Calculated properties

1. bismuth tantalum oxide BiTaO4 [I41/a]: r2SCAN shifted to the HSE06 gap refractive index at long wavelengths 2.27, electronic permittivity 5.17, refractive index at 589 nm 2.34, birefringence at long wavelengths 0.080, birefringence at 589 nm 0.094, Abbe number 26
2. La3AgO6 [P2/m]: r2SCAN shifted to the HSE06 gap refractive index at long wavelengths 2.22, electronic permittivity 4.94, refractive index at 589 nm 2.35, birefringence at long wavelengths 0.340, birefringence at 589 nm 0.460, onset of direct absorption at 1 per μm 2.80 eV